Calculated properties

compound, case, method, remark, result
clean tungsten (110) surface, "reaction SiPh(OMe)3 → C9H13O3Si* + H* (by C-H scission; SiPh(OMe)3 = trimethoxy(phenyl)silane), simulation cell cross-section 1.13 nm²", optB88-vdW//r2SCAN+rVV10, r2SCAN+rVV10 missed its lab check on barriers; crowded by its periodic images, activation energy from the adsorbed state 0.91 eV; transition-state energy referenced to the reactants at infinite separation -2.85 eV
α-cristobalite SiO2(101) with 4.9 single silanols per nm², "etch step (*O)2SiF2 + H2(g) → (*O)SiHF2 + *OH (H2 breaking the Si-O back bond; once the site has reacted with 1 HF), 1.63 nm² cell", HSE06-D3(BJ)//r2SCAN+rVV10 with a ωB97M-V cluster correction, r2SCAN+rVV10 missed its lab check on barriers, activation barrier relative to the adsorbed reactants 2.43 eV; ΔE‡ measured from the separated reactants 2.33 eV; reverse barrier 1.42 eV
"Si(110), with one H on each top Si atom", "etch step (*Si)(*SiH)SiF2 → the surface without it + SiF2(g) (SiF2 leaving; once the site has reacted with 1 HF), 1.25 nm² cell", rev-vdW-DF2//r2SCAN+rVV10, r2SCAN+rVV10 missed its lab check on barriers, E_a 1.91 eV; activation energy of the reverse reaction starting from the adsorbed products 0.65 eV
aminated (001) facet of monoclinic HfO2 with bridge sites occupied by NH2 at 3.8 groups/nm² and OH at 3.8 groups/nm², "reaction NH2* + BuSH → SBu* + NH3 (BuSH = butanethiol), simulation cell cross-section 1.06 nm²", optB88-vdW//r2SCAN+rVV10, r2SCAN+rVV10 missed its lab check on barriers; the slab has a lower form, activation energy from the adsorbed state 0.51 eV; transition-state energy referenced to the reactants at infinite separation -0.36 eV